DFT-PBEsol run on ordered CaBiO₂I₀.₂₅Br₀.₂₅Cl₀.₅ [Cm, monoclinic] (remark: doubtful: the cell and its end members may not have kept one structure) finished: energy of mixing from Ca4Bi4O8IBr3 and Ca4Bi4O8ICl3 in the Cm structure = 1.930 meV/atom